First-principles data

formula & space group & case & method & remark & volume [A^3/atom] \\
\hline
rhombohedral Ta$_{4}$Nb & R$\bar{3}$m, no. 166 & - & r²SCAN & - & 18.0 \\
tetragonal AgCuSb$_{2}$S$_{4}$ & I$\bar{4}$2m, no. 121 & - & PBEsol & - & 20.9 \\
orthorhombic BeSnPAs & I2$_{1}$2$_{1}$2$_{1}$, no. 24 & - & PET-MAD-S 1.6 (machine-learned potential) & - & 21.1 \\
orthorhombic TiMo$_{3}$CN & Imm2, no. 44 & - & r²SCAN & - & 12.1 \\
tetragonal InZn$_{2}$ & I4/mmm, no. 139 & - & r²SCAN & - & 18.2 \\
trigonal W$_{3}$Rh$_{2}$Pt & P3m1, no. 156 & - & MS2 & - & 14.9 \\
CsOsF6 & R-3m & - & HISS & - & 19.5 \\
rhombohedral Al$_{7}$P$_{3}$As$_{4}$ & R3m, no. 160 & - & PET-OMAD-S (machine-learned potential) & - & 21.8 \\
orthorhombic In$_{2}$Ga$_{3}$Sb$_{2}$As$_{3}$ & Imm2, no. 44 & - & HSE06 & - & 27.5 \\
orthorhombic AuPdSn & Imm2, no. 44 & - & HISS+SOC & doubtful: it relaxed to a cell whose proportions differ from the given one's by over 8% & 19.3 \\
Zn6Ag2B & Fm-3m & - & BEEF-vdW & - & 15.6 \\
orthorhombic HfMoGe & Pnma, no. 62 & uniaxial [010] strain of +0.5% & r²SCAN & - & 17.1 \\